Calculated properties

According to DFT-PBEsol, Ni3Co3Ga2 (Pmmm) (+3.6% biaxial strain in the (001) plane, other dimensions held) has a D(E) averaged from about 0.2 eV below to about 0.2 eV above EF of 1.160 states/eV per atom, a spin polarisation near the Fermi level of -79.22 %, a maximum local spin moment of 1.528 μ_B, a strain energy per atom of 34.71 meV per atom and a mean in-plane stress σ∥ (positive = tensile) of 12.79 GPa.
According to DFT-PBEsol, ordered CaS0.25Se0.75 (Cmmm) has a ΔEf of -2.08 eV/atom.